Computed values

[DFT (r2SCAN)] A-site-ordered perovskite SmCu3Fe4O12 (remark: 4f levels left out): calculated energy band gap = 0.00 eV
[r²SCAN+rVV10] O25 P6 Si5(10-10) slab (space group #148) (remark: perhaps lowered by a distortion): surface formation energy = 1.39 J m-2
[r²SCAN, quasi-harmonic to first order] Li1 O6 Ta1 Te1 (space group #146): average linear CTE at 300 K (r2SCAN) = 8.3 10⁻⁶/K, r2SCAN average linear TEC in the range 300–1000 K = 10.3 10⁻⁶/K, mode-averaged Grüneisen parameter at 300 K calculated with the r²SCAN functional = 1.09, thermal pressure coefficient αK_T at 300 K calculated with r²SCAN = 2.91 MPa/K, r2SCAN lattice thermal expansion coefficient (1/a)(da/dT) at 300 K = 12.1 10⁻⁶/K, axial thermal expansivity along b at T = 300 K from r²SCAN = 12.1 10⁻⁶/K
[vdW-DF-cx] Bi1 In1 S3 (space group #62): formation enthalpy = -0.52 eV/atom
[DFT (r2SCAN)] Bi1 O2 (space group #15): theoretical density = 9.34 g/cm3, energy relative to competing phases = -1 meV per atom, cohesion energy = 3.75 eV/atom
[BSE on r²SCAN] Br1 Cl2 K3 (space group #164): linear dichroism at the Cl 1s absorption edge = 0.03 Mb, BSE depth of the lowest-energy Cl K-edge XAS peak below the CBM = 0.3 eV
[DFT (r2SCAN)] Ti3TaCo8 (space group R3m): maximum local magnetic moment = 1.52 μB, saturation magnetization = 0.68 T, absolute DOS spin polarization at E_F = 3 %
[hybrid DFT (HSE06)] O12 Sc6 W1 (space group #148): net magnetization = 0.00 μB/atom
[r²SCAN+rVV10] F5 Te1 Tl1 (space group #62): calculated smallest direct gap = 5.32 eV
[DFT (r2SCAN)] In1 Mg8(110) slab (space group #139): surface formation energy = 0.78 J m-2
[DFT (r2SCAN)] Ca1 Cu10 Mg1 (space group #47): photon-energy span of the hyperbolic band = 0.00 eV, chroma = 7, L* = 85.4, a* = 3, b* value = 7, minimum principal-axis plasma energy ħω_p,min = 5.20 eV
[r²SCAN's bands fitted to HSE06's (with spin-orbit coupling)] Cd5 Ga2 Se8 (space group #119): HSE06+SOC band gap of the bands used = 1.67 eV
[DFT (r2SCAN)] O4 V1 Zn2 (space group #74): volume per atom = 10.5 A^3/atom
[DFT (r2SCAN)] Hg1 Li2 Si1 Te4 (space group #121): phonon thermal conductivity κ_ph in the direction where it is highest, from the Boltzmann equation with r2SCAN at 300 K = 1.71 W m-1 K-1
[Meep, on r²SCAN] Heusler Co2TiAl (space group Fm-3m): extinction ratio of the wire-grid polariser at a wavelength of 365 nm = 42.7 dB, wire-grid polarizer transmittance at 365 nm = 63 %
[optB86b-vdW] Sr2IrCu (space group R3m): formation enthalpy = -0.18 eV/atom